Calculated properties

CrVO4-type InPO4 (Cmcm), In vacancy, in the growth that favours it most | r2SCAN with HSE06 band edges (remark: further charges may be stable) | formation energy (E$_F$ = E$_g$/2): 3.91 eV
ZnP$_4$O$_{11}$ (zinc ultraphosphate) (#2), (0 1 $\bar{1}$) surface plane, O (out of 3 O) termination above 2 O (out of 3 O) and O, from the bulk band edges | HSE | E$_{vac}$ − E$_{VBM}$: 10.44 eV
diamond-cubic Ge (Fd-3m), B on Ge's site next to interstitial F | r²SCAN | binding energy ((B$_{Ge}$–F$_{i}$)$^{0}$ formed from B$_{Ge}^{-}$ + F$_{i}^{+}$, > 0 is attractive): 0.76 eV | binding energy ((B$_{Ge}$–F$_{i}$)$^{2-}$ formed from B$_{Ge}^{-}$ + F$_{i}^{-}$, > 0 is attractive): -0.26 eV
Mg$_2$GeS$_4$ (#62), V$_{Mg}$ center, site 4c at 0.23 0.25 0.5, in the growth that favours it most | r2SCAN with HSE06 band edges (remark: further charges may be stable) | formation energy (E$_F$ = E$_g$/2): 1.34 eV
CaRh$_{0.75}$Zr$_{0.25}$O$_3$ (#62), randomly mixed alloy | r²SCAN | mean first-shell distance R for Zr–O pairs: 2.07 Å | mean first-shell distance R for Rh–O pairs: 2.01 Å
Tl$_2$Te$_3$ (dithallium tritelluride) (#15), (1 0 0) surface plane, a half-occupied layer of Te termination above Tl | r2SCAN+rVV10 | specific surface energy: 0.37 J/m2
SrGaTaO$_5$ (#15), Ti$_{Ta}$ center | r2SCAN with HSE06 band edges | (2+/+) level relative to the valence band maximum: 1.01 eV | (2+/+) level's depth below the conduction band minimum: 4.21 eV | (+/−) level relative to the valence band maximum: 1.24 eV | (+/−) level's depth below the conduction band minimum: 3.98 eV | (−/2−) level relative to the valence band maximum: 5.09 eV | (−/2−) level's depth below the conduction band minimum: 0.13 eV
Y$_5$ScMg$_4$ (1 0 0) surface (#123), ScMg$_4$ termination above 5 Y and, on the other side, 5 Y termination above ScMg$_4$ | r²SCAN | average surface formation energy: 1.02 J/m2 | average of the principal surface stresses (mean of both faces, tension positive): 1.4 N/m
zincblende indium monophosphide (#216), N$_{P}$-V$_{In}$ pair | HSE (remark: N_P–v_In(+3) can rearrange into a lower defect; the host may rearrange around N_P–v_In(+3); N_P–v_In can rearrange into a lower defect; shallow levels aren't counted) | highest charge state in which the defect is stable: 3 e
ScHf$_2$NiIr$_2$Al$_3$ (0 1 0) surface (#38), a half-occupied layer of Al termination above ScNiAl | r²SCAN | work function φ: 4.02 eV
Ti2In5 (P4/mbm), (100) surface, ending in In over In and Ti and, on the other side, ending in In over Ti | r²SCAN | average surface formation energy: 1.05 J/m2 | average of the principal surface stresses (mean of both faces, tension positive): 1.0 N/m
LaY7O12 (C2/c), interstitial O | r2SCAN with HSE06 band edges | unpaired-electron count n$_{unp}$ at a net charge of +1: 1 | unpaired-electron count n$_{unp}$ at a net charge of 0: 0.00 | unpaired-electron count n$_{unp}$ at a net charge of -2: 0.00